Computed values

[PBEsol on HSE06 geometries] diamond cubic silicon, B_{Si}–Cr_{i}, charge 0, spin 5/2, about C3v symmetry, nucleus: Si with 4 Si at 2.36 to 2.41 Å and 1 Cr at 2.79 Å, 2.79 Å from the atom with the most spin, mean of 3 alike: N↑ − N↓ in the atom's Voronoi cell = 0.072 electrons
[r2SCAN on HSE06 geometries] 4H-silicon carbide, V_{C}–V_{Si}, 4H polytype, charge -1, spin 1/2, on the quasi-cubic site of C and the quasi-cubic site of Si, about Cs symmetry, nucleus: Si with 4 C at 1.84 to 1.90 Å, 1.84 Å from the atom with the most spin: N↑ − N↓ in the atom's Voronoi cell = 0.007 electrons
[r2SCAN on HSE06 geometries] baddeleyite-type hafnium oxide, Ti_{Hf}–V_{O}, charge -1, spin 1/2, on the O site with 3 Hf at a mean 2.08 Å, about C1 symmetry, nucleus: Hf with 6 O at 2.03 to 2.27 Å, 3.31 Å from the atom with the most spin: N↑ − N↓ in the atom's Voronoi cell = -0.045 electrons
[HSE06] beta-silicon nitride, As_{N}, charge -1, spin 1/2, on the N site with 3 Si at a mean 1.74 Å, about C1 symmetry, nucleus: Si with 4 N at 1.72 to 1.80 Å and 1 Si at 2.44 Å, 2.44 Å from the atom with the most spin (remark: this charge is never the stable one): N↑ − N↓ in the atom's Voronoi cell = 0.177 electrons, l = 0 projected spin population in the atom's PAW sphere = 0.005 electrons, PAW-sphere p spin population of the atom = 0.040 electrons, d-projected spin magnetization within the atom's PAW sphere = 0.034 electrons
[r2SCAN on HSE06 geometries] carbon (C) in Fd-3m, Cl_{C}, charge -2, spin 1/2, about Cs symmetry, nucleus: C with 4 C at 1.53 to 1.55 Å, 2.34 Å from the atom with the most spin, mean of 2 alike: N↑ − N↓ in the atom's Voronoi cell = 0.028 electrons
[DD-PBE0 on HSE06 geometries] zinc-blende Si0.5Ge0.5, H_{i}–O_{i}, an ordered alloy, charge 0, spin 1/2, about Cs symmetry, nucleus: Ge with 4 Si at 2.40 Å, 3.85 Å from the atom with the most spin (remark: this charge is never the stable one): N↑ − N↓ in the atom's Voronoi cell = 0.047 electrons
[HSE06] quartz (silica) in P3_221, Ga_{Si}–N_{O}, charge +1, spin 1/2, about C1 symmetry, nucleus: Si with 3 O at 1.59 to 1.63 Å and 1 N at 1.82 Å, 1.82 Å from the atom with the most spin: N↑ − N↓ in the atom's Voronoi cell = 0.008 electrons, l = 0 projected spin population in the atom's PAW sphere = -0.002 electrons, PAW-sphere p spin population of the atom = -0.004 electrons, d-projected spin magnetization within the atom's PAW sphere = 0.004 electrons